HSE06 gives Hf₂MoC₂N (space group Imm2) a theoretical electronic band gap of 0.00 eV.

PBEsol gives the (001) surface of Rb2CdO2 (space group Pbcn) (9.4 Å film) an EA of 1.94 eV.

PBEsol predicts that a Ca₂PN₃(001) slab (space group Cmce) (d_slab = 16.8 Å) has an ionization potential of 4.25 eV.

HSE06 predicts that a neutral Tiᵢ center in spinel cadmium indium oxide (space group Fd-3m) (28-atom supercell) (remark: doubtful: a label or description may not fit the structure that was computed) has a theoretical widest band gap in the vicinity of the Fermi level of 1.134 eV.

PET-OMAD-S (machine-learned potential) predicts that Na substituting for Cu in Au3Cu (space group Pm-3m) (1 in 8) has a substitutional energy of -0.38 eV.

PBEsol predicts that intermetallic Mg₅Ta₄ (space group I4/mmm) has a bulk modulus K of 82 GPa.

r²SCAN+D3(BJ) gives an atomically thin sheet of HfTiS₄ (hafnium titanium sulfide) (space group C2/m) (layer count 4) an energy of cleavage of 0.40 J m⁻².

r2SCAN predicts that Co8Sn (space group I4/mmm) has a density of states within about 0.2 eV of the Fermi energy of 0.632 states/eV per atom, a DOS spin polarization near E_F of -54.63 % and a maximum local spin moment of 1.877 μB.

r2SCAN predicts that a Bi_Pt center (site 3 of 3) in a sheet of Pt₂S₃Se (substituted fraction x = 1/12) has a lattice parameter a of 3.600 Å, a b of 12.46 Å, a height difference Δz between the highest and lowest atoms of 3.110 Å, a mean dopant–neighbour distance over the 6 closest atoms of 2.735 Å and a ΔA_atom/A_atom of 1.314 %.

r2SCAN predicts that MgLi₂SiS₄ (space group I-42m) has a formation enthalpy of -1.34 eV atom⁻¹.

r²SCAN+D3(BJ)-ATM gives an intermetallic PdAuIn₄(101) slab (space group P4/mmm) (d_slab = 7.4 Å) a work function Φ of 4.17 eV.

SevenNet-0 (machine-learned potential) gives intermetallic Sr₄ZnIn (space group P4/mmm) a frequency of the lowest Γ-point optical mode (negative values denote imaginary frequencies) of 19.27 cm⁻¹.